We ran r2SCAN+rVV10 on a surface Ru atom (bonded to H and 9 Ru, and to Si of the adsorbate; 0.1 Å above the adsorbate-free surface's top heavy atom) beside reacted SiH(NMe2)3 (split into C6H18N3Si (on Ru) and H (on Ru)) on clean Ru(0001) surface (coverage 0.99 per nm²) (remark: other products may be lower) and found that its d_Ru-H is 1.80 Å, its d_min(Ru–Ru) is 2.64 Å, its maximum Ru–Ru bond length is 2.76 Å and its bond length between surface Ru and adsorbate Si is 2.36 Å. When a surface Ru atom (bonded to H, 6 Al and 4 Ru, and to C of the adsorbate; 0.1 Å above the adsorbate-free surface's top heavy atom) beside reacted SiMe3Cl (split into C2H6Si (on Ru), CH3 (on Ru) and Cl (on Al and Ru)) on clean RuAl(110) surface (coverage 1.00 per nm²) is calculated with r2SCAN+rVV10 (remark: other products may be lower), the d_Ru-H is 1.84 Å, the min. Ru-Al bond distance is 2.56 Å, the longest Ru–Al bond length is 2.65 Å, the d_min(Ru–Ru) is 2.81 Å, the maximum Ru–Ru bond length is 3.14 Å and the bond length between surface Ru and adsorbate C is 2.35 Å.